Calculated properties

Tl$_{2}$MnGeTe$_{4}$ [I$\bar{4}$2m, #121] | DFT-HSE06 | Debye temperature (elastic) 132.8 K
V$_{3}$Co$_{4}$Ge$_{2}$Si$_{2}$ [Immm, #71] | DFT-PBEsol | Debye temperature (elastic) 516.6 K
Ru$_{7}$Ga$_{3}$ [C2/m, #12] | DFT-r2SCAN | Debye temperature (elastic) 392.4 K
CoPt$_{3}$ [Pm$\bar{3}$m, #221] | DFT-r2SCAN | Debye temperature (elastic) 315.2 K
In6PSb5 [Pmm2] | PET-OMAD-S (machine-learned potential) | Debye temperature (elastic) 196.3 K
MgHgZn$_{2}$Se$_{2}$S$_{2}$ [Cm, #8] | DFT-HSE06 | Debye temperature (elastic) 245.9 K
indium orthovanadate-III | DFT-r2SCAN | Debye temperature (elastic) 431.8 K
MgCo$_{2}$In [P4/mmm, #123] | DFT-PBEsol | Debye temperature (elastic) 433.7 K
PtRu [R$\bar{3}$m, #166] | DFT (LDA) | Debye temperature (elastic) 422.7 K
Sc4AsSe4 [C2/m] | DFT-r2SCAN | Debye temperature (elastic) 364.4 K
Zr$_{2}$WGe$_{6}$ [C222, #21] | DFT-r2SCAN | Debye temperature (elastic) 442.3 K
Mg$_{2}$ZrCu [P4/mmm, #123] | SevenNet-l3i5 (machine-learned potential) | Debye temperature (elastic) 314.2 K
CdZn5S5Se [P3m1] | DFT-PBEsol | Debye temperature (elastic) 305.9 K
YAgAl [Imm2] | DFT-HSE06 | Debye temperature (elastic) 339.7 K
GeSi4 [I41/amd] | DFT (LDA) | Debye temperature (elastic) 556.3 K
Sc$_{2}$SbTe [Pmmn, #59], using the Sc$_{2}$SbSe cell parameters | DFT-r2SCAN | Debye temperature (elastic) 340.7 K